DFT results

free-standing β-Ga2O3 (-201) slab (C2/m phase) with 6 cation layers, indexed on a 12.2 × 3.0 × 5.8 Å cell, 2×1 cell, with 6 H2O taken up on each face per 45 Å² cell by one-shot HSE06 on r²SCAN+rVV10 orbitals and geometries (remark: not checked against measurements) -> energy relative to the bulk β (C2/m) phase and free H2O at 0 K -235.0 meV per cation